With r²SCAN, we obtain for the (100) surface of CsCdInP2 (space group C2/m) (20.5 Å film) an E_vac − E_VBM of 3.69 eV.